{"compound": "wurtzite-derived magnesium germanium nitride", "system": "(001) in-plane biaxial strain of -2.25%, no out-of-plane cell relaxation", "method": "DFT (PBE)", "me* [mₑ]": 0.26}
{"compound": "tetragonal CdF4Pb", "space_group": "P4/mmm", "system": "uniaxially strained by +3% along [110]", "method": "GLLB-SC", "me* [mₑ]": 0.61}
{"compound": "rhombohedral ordered Mg0.5Cd0.5Al0.5Ga1.5Se4", "space_group": "R3m", "method": "DFT-LDA", "me* [mₑ]": 0.07}
{"compound": "rhombohedral N8PbSi5", "space_group": "R-3m", "method": "GFN1-xTB (tight binding)", "me* [mₑ]": 0.29}